DFT results

r²SCAN+rVV10 run on Si(100)-(2×1) with one OH and one H on each dimer (OH all on the same side of the row) and adsorbed TaF5, molecularly adsorbed at 0.85 per nm² finished: shortest Ta_ads–O_surf bond distance = 2.16 angstrom, O-H(surf)···F hydrogen bond length (shortest, H···F) = 1.82 angstrom, maximum change in Ta–F bond length upon adsorption = 0.058 angstrom
r²SCAN+rVV10 run on TaCl5/α-Al2O3(0001) (clean surface), molecularly adsorbed at 0.73 per nm² finished: shortest Ta_ads–O_surf bond distance = 2.12 angstrom, shortest Cl_ads–Al_surf bond distance = 2.19 angstrom, maximum change in Ta–Cl bond length upon adsorption = 0.344 angstrom
vdW-DF2 run on TaCl5 on the 0.25 ML fcc-O (2×2) precovered Ir(111) surface, molecularly adsorbed at 0.98 per nm² (remark: at best metastable, as a reacted form is lower in r2SCAN+rVV10; a bond of the surface opens) finished: shortest Ta_ads–O_surf bond distance = 1.85 angstrom